Computed values

HfN(100) slab, initially bare, with F surface coverage of 14.7 atoms per square nanometre, in-plane supercell area: 0.81 nm2 | r2SCAN+rVV10 (remark: a rebuilt layer, which a real surface needn't reach; from a provisional projection; r2SCAN+rVV10's magnetism here may be an artefact) | ICOHP before modification, averaged over the intact back bonds between N and lifted surface Hf bound to 6 added F: -3.99 eV | ⟨ICOHP⟩ of intact Hf–N back bonds after modification (lifted surface Hf carrying 6 added F): -2.15 eV
GaN (10$\bar{1}$0) slab with every top Ga bonded to one NH$_{2}$ and every top N to one H, plus 8.1 adsorbed HCl per nm², in-plane supercell area: 0.99 nm2 | r2SCAN+rVV10 (remark: from a provisional projection) | avg. ICOHP (Ga–N back bonds, intact), before modification, surface Ga binding 1 added Cl: -5.46 eV | mean ICOHP of the intact Ga–N back bonds after modification, for surface Ga bonded to 1 added Cl: -5.64 eV